- Si0.5Ge0.5(100)-(2×1), with one H on each dimer atom, etch step (*Ge)(*GeH)(*Si)SiH + H2O(g) → (*Ge)(*GeH)(*Si)Si(OH) + H2(g) (H2O replacing H), Si site with initial d(Si–H) = 1.49 Å, d(Si–Si) = 2.36 Å, d(Si–Ge) = 2.40, 2.45 Å, 1.22 nm² supercell: transition-state theory on RPBE//r2SCAN+rVV10 (remark: r2SCAN+rVV10 missed its lab check on barriers; one random arrangement of the alloy) log10(rate/s⁻¹) per free site, from the gas at 1 Torr and 25 °C -24.5, log10(rate/s⁻¹) per free site, from the gas at 1 Torr and 250 °C -12.8, log10(rate/s⁻¹) per free site, from the gas at 1 Torr and 600 °C -6.5
- bare α-quartz SiO2(0001), closed by siloxane bridges, gain peak (mostly the symmetric C-H stretch of CH3 bonded to C) in the infrared difference spectrum (after less before, reacting groups only, field normal to the surface, 20 cm-1 line width) of the step Hf(NEtMe)4 → Hf(NEtMe)3* + NEtMe*, computational cell 1.4 nm² in area: r2SCAN+rVV10 (remark: not checked against measurements; the product may have lower forms) IR intensity increase ΔI per cell, as one line of the same peak height 38 km/mol
- alpha-Al2O3 [R-3c], Al-site Ta (Ta_{Al}), charge +2, atom: O with 3 Al at 1.89 to 2.08 Å and 1 Ta at 1.91 Å, 1.9 Å from the defect: r²SCAN ground-state partial charge on oxygen from Bader analysis -1.45 e, change in O Bader charge relative to the perfect crystal 0.22 e
- a-In-Ga-Zn-O (In:Ga:Zn = 1:4:1) containing an H_i defect, defect charge -1, Ga–H bond of 1.58 Å, H to nearest O 2.51 Å: r²SCAN (remark: a learned potential made the glass; this method's wavenumbers just missed their lab check) harmonic ν_max of H 1760 cm⁻¹, Bader charge of H -0.44 e